DFT results

Rb$_{2}$CrO$_{4}$ (Pnma)
functional: r2SCAN
static dielectric constant: 6.6

Sr$_{3}$Sb$_{2}$Te$_{2}$S$_{4}$ (R$\bar{3}$m)
functional: r²SCAN and r²SCAN+rVV10
static dielectric constant: 46.0

BaSi$_{2}$O$_{2}$N$_{2}$ (Cmc2$_{1}$)
functional: r2SCAN
static dielectric constant: 19.2

La3RhO6 (R-3)
functional: r2SCAN
static dielectric constant: 17.0

Mg$_{6}$ZnVO$_{8}$ (P4/mmm)
functional: r²SCAN+U and HSE06
static dielectric constant: 10.9

ordered CuIn$_{0.5}$Al$_{0.5}$S$_{2}$ (I$\bar{4}$)
functional: r2SCAN
static dielectric constant: 9.3

Fe3(SO4)2(OH)5·2H2O (P1)
functional: r²SCAN+U+rVV10 and HSE06
static dielectric constant: 8.4

LaInPO (R$\bar{3}$m)
functional: r2SCAN
static dielectric constant: 18.7